formula	case	functional	remark	result
tetragonal (P42/nmc) ZrO2 with Si on 6.25% of the cation sites	stress-free, one quasi-random Zr30Si2O64 cell	HSE06	the same calculation in r2SCAN+rVV10 missed its lab check; the tetragonal cell is distorted, and is tetragonal only on average	average clamped static dielectric constant 49.6; lowest principal static κ at fixed strain 20.2; intermediate principal value of the clamped static dielectric tensor 47.1; highest principal static k value at fixed strain 81.4
polar o-HfO2 with 6.25% of the cations replaced by Sn	(111) film, 0% epitaxial strain, one Hf30Sn2O64 SQS supercell	PBEsol	not checked against measurements	average clamped static dielectric constant 22.2; κ along the surface normal of the film (static, fixed strain) 21.9; mean electronic dielectric constant 5.14; static k value along the long a-axis at fixed strain 19.6; static dielectric constant along b at fixed strain 24.2; polar-axis (c) static dielectric constant, strain-clamped 22.7
Al-doped rutile TiO2 with 2 Al replacing Ti and 1 O vacancy per 8 formula units	film orientation: (001), biaxial strain: -2%, space group: Cm, configuration: lowest in energy found, axes: ideal rutile with a ≤ b, conditions: single domain, 0 K, fixed strain	PBEsol	the same calculation in r2SCAN+rVV10 missed its lab check; undoped rutile TiO2 comes out much too soft	directionally averaged static relative permittivity εr 45.0; static dielectric constant εs normal to the film plane 71.7; εs along a 31.6; static dielectric constant along b 31.6; total (ionic + electronic) dielectric constant in the c direction 71.7
O-deficient monoclinic ZrO2 (P21/c) with 3.12% of O sites vacant and uncompensated	Zr32O62 supercell in its lowest-energy orientation, clamped to the +2% biaxially strained (111) plane of the polar phase	PBEsol	not checked against measurements	average clamped static dielectric constant 22.6; zero-frequency out-of-plane permittivity, strain-clamped, with long axis roughly 55° and twofold axis roughly 55° from the film normal and the normal in the obtuse monoclinic angle 23.0; mean electronic dielectric constant 6.25; lowest principal static κ at fixed strain 18.9; intermediate principal value of the clamped static dielectric tensor 24.3; highest principal static k value at fixed strain 24.7
monoclinic (P21/c) Hf0.5Zr0.5O2 with Er on 18.8% of the cation sites and compensating vacancies on 4.69% of the O sites	stress-free, one quasi-random Hf13Zr13Er6O61 cell	HSE06	-	average clamped static dielectric constant 17.3; lowest principal static κ at fixed strain 15.4; intermediate principal value of the clamped static dielectric tensor 17.8; highest principal static k value at fixed strain 18.7
monoclinic (P21/c) ZrO2 where Y occupies 3.12% of the cation sites and F occupies 1.56% of the anion sites	relaxed lattice parameters and positions (zero stress), one Zr31YO63F SQS, no configurational averaging	PBEsol	-	average clamped static dielectric constant 20.4; lowest principal static κ at fixed strain 16.8; intermediate principal value of the clamped static dielectric tensor 21.3; highest principal static k value at fixed strain 23.0
Pca2₁ Hf0.5Zr0.5O2 with La on 6.25% and Ta on 6.25% of the cation sites	(001) film, 0% epitaxial strain, one Hf14Zr14La2Ta2O64 SQS supercell	LDA	not checked against measurements	average clamped static dielectric constant 24.7; κ along the surface normal of the film (static, fixed strain) 25.2; mean electronic dielectric constant 5.38; static k value along the long a-axis at fixed strain 21.5; static dielectric constant along b at fixed strain 27.4; polar-axis (c) static dielectric constant, strain-clamped 25.2
monoclinic (P21/c) Hf0.5Zr0.5O2 with Te on 6.25% of the cation sites	stress-free, one quasi-random Hf15Zr15Te2O64 cell	r2SCAN+rVV10	-	average clamped static dielectric constant 19.5; lowest principal static κ at fixed strain 16.5; intermediate principal value of the clamped static dielectric tensor 20.8; highest principal static k value at fixed strain 21.3
P42/nmc-phase Hf0.5Zr0.5O2 whose cation sites are 12.5% Al and whose O sites are 3.12% vacant, the vacancies compensating the dopant	relaxed lattice parameters and positions (zero stress), one Hf14Zr14Al4O62 SQS, no configurational averaging	HSE06	the same calculation in r2SCAN+rVV10 missed its lab check; the tetragonal cell is distorted, and is tetragonal only on average	average clamped static dielectric constant 25.4; lowest principal static κ at fixed strain 20.6; intermediate principal value of the clamped static dielectric tensor 26.2; highest principal static k value at fixed strain 29.3
polar orthorhombic (Pca21) Hf0.5Zr0.5O2 with La on 6.25% of the cation sites and F on 3.12% of the anion sites	stress-free, one quasi-random Hf15Zr15La2O62F2 cell	r2SCAN	-	average clamped static dielectric constant 24.4; static k value along the long a-axis at fixed strain 20.7; static dielectric constant along b at fixed strain 26.3; polar-axis (c) static dielectric constant, strain-clamped 26.2
monoclinic (P21/c) HfO2 with Y on 6.25% of the cation sites and Ta on 6.25% of the cation sites	clamped to the polar phase's (001) plane at 0% biaxial strain, in its own lowest orientation, one quasi-random Hf28Y2Ta2O64 cell	r2SCAN	not checked against measurements	average clamped static dielectric constant 18.3; static permittivity normal to the film at fixed strain, with its long axis along the film's normal and its twofold axis in the film's plane 15.3; mean electronic dielectric constant 4.60; lowest principal static κ at fixed strain 14.9; intermediate principal value of the clamped static dielectric tensor 19.8; highest principal static k value at fixed strain 20.2
tetragonal (P42/nmc) ZrO2 with Gd on 6.25% of the cation sites and compensating vacancies on 1.56% of the O sites	clamped to the polar phase's (001) plane at +3% biaxial strain, in its own lowest orientation, one quasi-random Zr30Gd2O63 cell	LDA	the same calculation in r2SCAN+rVV10 missed its lab check; the tetragonal cell is distorted, and is tetragonal only on average	average clamped static dielectric constant 30.7; strain-clamped static relative permittivity normal to the film, fourfold axis perpendicular to the film normal 29.2; lowest principal static κ at fixed strain 19.3; intermediate principal value of the clamped static dielectric tensor 28.9; highest principal static k value at fixed strain 44.0
ZrO2:Sm (18.8 cat%) in the monoclinic P21/c phase with compensating V_O on 4.69% of sites	relaxed lattice parameters and positions (zero stress), one Zr26Sm6O61 SQS, no configurational averaging	PBEsol	-	average clamped static dielectric constant 20.2; lowest principal static κ at fixed strain 17.8; intermediate principal value of the clamped static dielectric tensor 20.8; highest principal static k value at fixed strain 22.1
rocksalt MgO with 4 Mg replaced by Be in a supercell of 16 formula units	one quasi-random cell, (111) film at 0% biaxial strain, space group P1, pseudocubic axes a ≤ b ≤ c, single domain at 0 K and fixed strain	LDA	the same calculation in r2SCAN+rVV10 missed its lab check; for one orientation of the dopants; r2SCAN+rVV10 misses the rise in permittivity seen in real (Be,Mg)O films	directionally averaged static relative permittivity εr 9.80; static dielectric constant εs normal to the film plane 9.13; εs along a 9.44; static dielectric constant along b 9.92; total (ionic + electronic) dielectric constant in the c direction 10.0
rutile TiO2 with 4 Al for Ti and 2 O vacancies in 8 formula units	lowest arrangement found, stress-free, space group P1, the ideal rutile cell's axes a ≤ b, single domain at 0 K and fixed strain	r2SCAN+rVV10 with PBEsol's Born charges and ε∞	this method missed its lab check; the rutile cell is probably only metastable; undoped rutile TiO2 comes out much too soft	directionally averaged static relative permittivity εr 23.3; εs along a 25.1; static dielectric constant along b 26.1; total (ionic + electronic) dielectric constant in the c direction 18.6
monoclinic (P21/c) ZrO2	clamped to the polar phase's (001) plane at +1% biaxial strain, in its own lowest orientation	r2SCAN+rVV10	not checked against measurements	average clamped static dielectric constant 20.6; static permittivity normal to the film at fixed strain, with its long axis along the film's normal and its twofold axis in the film's plane 16.8; mean electronic dielectric constant 4.92; lowest principal static κ at fixed strain 16.5; intermediate principal value of the clamped static dielectric tensor 22.2; highest principal static k value at fixed strain 23.1
ZrO2:(Ta,N) in the polar Pca2₁ phase, 3.12% cation-site Ta and 1.56% anion-site N	relaxed lattice parameters and positions (zero stress), one Zr31TaO63N SQS, no configurational averaging	r2SCAN	-	average clamped static dielectric constant 26.3; static k value along the long a-axis at fixed strain 22.0; static dielectric constant along b at fixed strain 28.4; polar-axis (c) static dielectric constant, strain-clamped 28.4
vacancy-compensated Lu-doped Pca2₁ Hf0.5Zr0.5O2, Lu on 18.8% of cation sites and vacancies on 4.69% of O sites	relaxed lattice parameters and positions (zero stress), one Hf13Zr13Lu6O61 SQS, no configurational averaging	r2SCAN+rVV10	the polar phase is strongly distorted	average clamped static dielectric constant 23.8; static k value along the long a-axis at fixed strain 20.8; static dielectric constant along b at fixed strain 23.9; polar-axis (c) static dielectric constant, strain-clamped 26.7
perovskite CaTiO3 with 1 Ti replaced by Nb and 1 O by N in a supercell of 8 formula units	stress-free P1 cell, most stable ordering found, pseudocubic frame with a ≤ b ≤ c, single-domain state at 0 K, strain held fixed	LDA	the same calculation in r2SCAN+rVV10 missed its lab check; functionals disagree on how polar it is; the cell is polar, so this may be a frozen ferroelectric's response; r2SCAN+rVV10 overestimates undoped CaTiO3's permittivity	directionally averaged static relative permittivity εr 191; εs along a 142; static dielectric constant along b 202; total (ionic + electronic) dielectric constant in the c direction 229
HfO2:Er (18.8 cat%) in the monoclinic P21/c phase with compensating V_O on 4.69% of sites	relaxed lattice parameters and positions (zero stress), one Hf26Er6O61 SQS, no configurational averaging	LDA	-	average clamped static dielectric constant 16.7; lowest principal static κ at fixed strain 14.8; intermediate principal value of the clamped static dielectric tensor 17.0; highest principal static k value at fixed strain 18.1
polar o-Hf0.5Zr0.5O2 with 6.25% of the cations replaced by Ge	(001) film, -3% epitaxial strain, one Hf15Zr15Ge2O64 SQS supercell	PBEsol	not checked against measurements	average clamped static dielectric constant 21.9; κ along the surface normal of the film (static, fixed strain) 23.7; mean electronic dielectric constant 5.34; static k value along the long a-axis at fixed strain 19.5; static dielectric constant along b at fixed strain 22.7; polar-axis (c) static dielectric constant, strain-clamped 23.7
polar o-ZrO2 with 6.25% of the cations replaced by Ce	(001) film, -2% epitaxial strain, one Zr30Ce2O64 SQS supercell	PBEsol	not checked against measurements	average clamped static dielectric constant 26.1; κ along the surface normal of the film (static, fixed strain) 28.9; mean electronic dielectric constant 5.68; static k value along the long a-axis at fixed strain 22.2; static dielectric constant along b at fixed strain 27.2; polar-axis (c) static dielectric constant, strain-clamped 28.9
N-doped m-ZrO2 (P21/c), 3.12% of anion sites substituted, with 1.56% compensating O vacancies	Zr32O61N2 supercell in its lowest-energy orientation, clamped to the +2% biaxially strained (111) plane of the polar phase	r2SCAN	not checked against measurements	average clamped static dielectric constant 21.6; zero-frequency out-of-plane permittivity, strain-clamped, with long axis roughly 55° and twofold axis roughly 55° from the film normal and the normal in the obtuse monoclinic angle 22.0; mean electronic dielectric constant 5.08; lowest principal static κ at fixed strain 18.4; intermediate principal value of the clamped static dielectric tensor 22.7; highest principal static k value at fixed strain 23.7
vacancy-compensated Y-doped Pca2₁ Hf0.5Zr0.5O2, Y on 6.25% of cation sites and vacancies on 1.56% of O sites	(111) film, +2% epitaxial strain, one Hf15Zr15Y2O63 SQS supercell	PBEsol	not checked against measurements	average clamped static dielectric constant 27.8; κ along the surface normal of the film (static, fixed strain) 26.3; mean electronic dielectric constant 5.23; static k value along the long a-axis at fixed strain 22.6; static dielectric constant along b at fixed strain 29.4; polar-axis (c) static dielectric constant, strain-clamped 31.5
vacancy-compensated Cd-doped Pca2₁ HfO2, Cd on 3.12% of cation sites and vacancies on 1.56% of O sites	relaxed lattice parameters and positions (zero stress), one Hf31CdO63 SQS, no configurational averaging	LDA	-	average clamped static dielectric constant 21.0; static k value along the long a-axis at fixed strain 19.0; static dielectric constant along b at fixed strain 22.7; polar-axis (c) static dielectric constant, strain-clamped 21.2
Pca2₁ Hf0.5Zr0.5O2 with In on 12.5% and Nb on 12.5% of the cation sites	relaxed lattice parameters and positions (zero stress), one Hf12Zr12In4Nb4O64 SQS, no configurational averaging	r2SCAN	-	average clamped static dielectric constant 25.6; static k value along the long a-axis at fixed strain 21.6; static dielectric constant along b at fixed strain 27.8; polar-axis (c) static dielectric constant, strain-clamped 27.3
P42/nmc-phase ZrO2 whose cation sites are 6.25% Ga and whose O sites are 1.56% vacant, the vacancies compensating the dopant	coherent with the (111) plane of the polar phase at -2% biaxial strain, in its own most stable orientation, one SQS supercell (Zr30Ga2O63)	LDA	the same calculation in r2SCAN+rVV10 missed its lab check	average clamped static dielectric constant 35.5; static relative permittivity perpendicular to the film plane, strain held fixed, 4-fold axis inclined about 55° to the normal 43.4; lowest principal static κ at fixed strain 20.5; intermediate principal value of the clamped static dielectric tensor 33.8; highest principal static k value at fixed strain 52.0
polar orthorhombic (Pca21) HfO2 with N on 3.12% of the anion sites and compensating vacancies on 1.56% of the O sites	Hf32O61N2 cell, film with (111) orientation at +2% equibiaxial strain	PBEsol	not checked against measurements	average clamped static dielectric constant 24.7; κ along the surface normal of the film (static, fixed strain) 22.5; mean electronic dielectric constant 5.20; static k value along the long a-axis at fixed strain 21.7; static dielectric constant along b at fixed strain 26.4; polar-axis (c) static dielectric constant, strain-clamped 26.0
polar orthorhombic (Pca21) Hf0.5Zr0.5O2 with Er on 6.25% of the cation sites and compensating vacancies on 1.56% of the O sites	(001) film at 0% biaxial strain, one quasi-random Hf15Zr15Er2O63 cell	LDA	not checked against measurements	average clamped static dielectric constant 22.7; κ along the surface normal of the film (static, fixed strain) 24.0; mean electronic dielectric constant 5.25; static k value along the long a-axis at fixed strain 19.8; static dielectric constant along b at fixed strain 24.3; polar-axis (c) static dielectric constant, strain-clamped 24.0
Al/Ta co-substituted rutile TiO2 (1 Al and 1 Ta per 8 f.u., each replacing one Ti)	film orientation: (110), biaxial strain: 0%, space group: Cm, configuration: lowest in energy found, axes: ideal rutile with a ≤ b, conditions: single domain, 0 K, fixed strain	r2SCAN+rVV10 with PBEsol's Born charges and ε∞	this method missed its lab check; for one orientation of the dopants; the cell is polar, so this may be a frozen ferroelectric's response; undoped rutile TiO2 comes out much too soft	directionally averaged static relative permittivity εr 107; static dielectric constant εs normal to the film plane 143; εs along a 114; static dielectric constant along b 114; total (ionic + electronic) dielectric constant in the c direction 91.4
P42/nmc-phase Hf0.5Zr0.5O2 whose cation sites are 12.5% Sc and whose O sites are 3.12% vacant, the vacancies compensating the dopant	relaxed lattice parameters and positions (zero stress), one Hf14Zr14Sc4O62 SQS, no configurational averaging	r2SCAN+rVV10	this method missed its lab check	average clamped static dielectric constant 41.0; lowest principal static κ at fixed strain 20.1; intermediate principal value of the clamped static dielectric tensor 48.8; highest principal static k value at fixed strain 54.2
vacancy-compensated In-doped Pca2₁ HfO2, In on 6.25% of cation sites and vacancies on 1.56% of O sites	relaxed lattice parameters and positions (zero stress), one Hf30In2O63 SQS, no configurational averaging	HSE06	-	average clamped static dielectric constant 20.5; static k value along the long a-axis at fixed strain 18.1; static dielectric constant along b at fixed strain 21.8; polar-axis (c) static dielectric constant, strain-clamped 21.7